Calculated properties

HSE06 hybrid DFT gives CrMn2Pt (Fm-3m, cubic) (remark: doubtful: it includes the strain energy of another functional's geometry) an enthalpy of formation of -0.18 eV/atom.